| Compound | Symmetry | Case | Functional | Remark | Energy of substitution [eV] |
|---|---|---|---|---|---|
| Sc3Co8Sn | No. 156 | substitutional ruthenium on the cobalt site (Ru_Co) (site 1 of 4), 1/24 substitution | r2SCAN+rVV10 | doubtful: it includes the strain energy of another functional's geometry | -0.20 |